Computed values

Within RPBE on rescaled rev-vdW-DF2 geometries, Zn in place of one Ta atom 1.2 Å below the Si-terminated TaSi2(10-12) surface (remark: the same calculation in rev-vdW-DF2 missed its lab check on pure metals) is found to have a substitution energy (Zn taken from solid Zn, Ta returned to solid Ta) of 1.71 eV and a segregation energy (from the like site 4.2 Å deep, negative if this site is favored) of -1.90 eV. Mg in place of one Al atom 1.1 Å below the Al-terminated Al3Ti(110) surface was studied in rev-vdW-DF2 (remark: this method missed its lab check on pure metals), where its substitution energy (Mg taken from solid Mg, Al returned to solid Al) equals 0.90 eV and its segregation energy (from the like site 4.0 Å deep, negative if this site is favored) equals -0.12 eV. Within rev-vdW-DF2, substitutional C at a site 2.2 Å below the Rh(111) surface (optimized geometry has C off its nominal site) (remark: this method missed its lab check on pure metals) is found to have a substitution energy (C taken from gaseous CH4 minus 2 H2, Rh returned to solid Rh) of 3.01 eV and a segregation energy (from the like site 4.3 Å deep, negative if this site is favored) of -0.66 eV. Within BEEF-vdW on rescaled rev-vdW-DF2 geometries, phosphorus substituted for one silicon atom 2.6 Å beneath the silicon-terminated (011) surface of RhSi with the MnP-type structure (axis convention b < a < c) (remark: the same calculation in rev-vdW-DF2 missed its lab check on pure metals) is found to have a substitution energy (P taken from gaseous PH3 minus 3/2 H2, Si returned to solid Si) of 0.16 eV and a segregation energy (from the like site 4.2 Å deep, negative if this site is favored) of 0.14 eV. Ga substituting for one Si atom at a depth of 0.4 Å in Si-terminated NbSi2(10-12) was studied in RPBE on rescaled rev-vdW-DF2 geometries (remark: the same calculation in rev-vdW-DF2 missed its lab check on pure metals), where its substitution energy (Ga taken from gaseous GaH3 minus 3/2 H2, Si returned to solid Si) equals -1.03 eV and its segregation energy (from the like site 4.1 Å deep, negative if this site is favored) equals -0.47 eV. Within BEEF-vdW on rescaled rev-vdW-DF2 geometries, Zn_Ru in RuAl(100) (Al-terminated, site depth 4.3 Å) (remark: the same calculation in rev-vdW-DF2 missed its lab check on pure metals) is found to have a substitution energy (Zn taken from solid Zn, Ru returned to solid Ru) of 0.46 eV. Within r2SCAN+rVV10 on rescaled rev-vdW-DF2 geometries, N in place of one Si atom 0.4 Å below the Si-terminated ZrSi2(021) surface (axes c < a < b, N relaxes off the site) (remark: the same calculation in rev-vdW-DF2 missed its lab check on pure metals) is found to have a substitution energy (N taken from gaseous NH3 minus 3/2 H2, Si returned to solid Si) of 0.53 eV and a segregation energy (from the like site 5.3 Å deep, negative if this site is favored) of -2.53 eV. As in place of one Ru atom 2.1 Å below the Ru(0001) surface was studied in r2SCAN+rVV10 on rescaled rev-vdW-DF2 geometries (remark: the same calculation in rev-vdW-DF2 missed its lab check on pure metals), where its substitution energy (As taken from gaseous AsH3 minus 3/2 H2, Ru returned to solid Ru) equals 0.06 eV and its segregation energy (from the like site 4.2 Å deep, negative if this site is favored) equals -0.13 eV. Within RPBE on rescaled rev-vdW-DF2 geometries, Ge in place of one Al atom 5.3 Å below the Al-terminated Al3Ta(110) surface (remark: the same calculation in rev-vdW-DF2 missed its lab check on pure metals) is found to have a substitution energy (Ge taken from solid Ge, Al returned to solid Al) of 0.59 eV. Br substituting for one Si atom at a depth of 4.4 Å in Si-terminated tetragonal WSi2(112) was studied in BEEF-vdW on rescaled rev-vdW-DF2 geometries (remark: the same calculation in rev-vdW-DF2 missed its lab check on pure metals), where its substitution energy (Br taken from gaseous HBr minus ½ H2, Si returned to solid Si) equals 4.42 eV. Within r2SCAN+rVV10 on rescaled rev-vdW-DF2 geometries, substitutional As at a site 4.4 Å below the Mo(110) surface (remark: the same calculation in rev-vdW-DF2 missed its lab check on pure metals) is found to have a substitution energy (As taken from gaseous AsH3 minus 3/2 H2, Mo returned to solid Mo) of -0.24 eV. Within RPBE on rescaled rev-vdW-DF2 geometries, substitutional Zn at a site 4.6 Å below the W(100) surface (remark: the same calculation in rev-vdW-DF2 missed its lab check on pure metals) is found to have a substitution energy (Zn taken from solid Zn, W returned to solid W) of 1.45 eV. C in place of one Si atom in the top plane of the Si/Ti-terminated TiSi(210) surface (axes b < c < a) was studied in RPBE on rescaled rev-vdW-DF2 geometries (remark: the same calculation in rev-vdW-DF2 missed its lab check on pure metals), where its substitution energy (C taken from gaseous CH4 minus 2 H2, Si returned to solid Si) equals 2.85 eV and its segregation energy (from the like site 5.0 Å deep, negative if this site is favored) equals -0.49 eV. Within rev-vdW-DF2, N substituting for one Ni atom at a depth of 2.1 Å in Al/Ni-terminated NiAl(110) (optimized geometry has N off its nominal site) (remark: this method missed its lab check on pure metals; metastable, as the impurity lies lower away from the site) is found to have a substitution energy (N taken from gaseous NH3 minus 3/2 H2, Ni returned to ferromagnetic solid Ni) of 2.07 eV and a segregation energy (from the like site 4.2 Å deep, negative if this site is favored) of 0.01 eV. N substituting for one Si atom at a depth of 2.5 Å in Ni/Si-terminated NiSi(111) (axis convention b < a < c) was studied in rev-vdW-DF2 (remark: this method missed its lab check on pure metals; metastable, as the impurity lies lower away from the site), where its substitution energy (N taken from gaseous NH3 minus 3/2 H2, Si returned to solid Si) equals 3.68 eV and its segregation energy (from the like site 4.9 Å deep, negative if this site is favored) equals -0.16 eV. Ge_Pt in PtSi(011) (Si-terminated, site depth 1.0 Å) (c > a > b cell setting, Ge does not stay on the site when relaxed) was studied in RPBE on rescaled rev-vdW-DF2 geometries (remark: the same calculation in rev-vdW-DF2 missed its lab check on pure metals), where its substitution energy (Ge taken from solid Ge, Pt returned to solid Pt) equals 1.78 eV and its segregation energy (from the like site 4.0 Å deep, negative if this site is favored) equals -1.33 eV.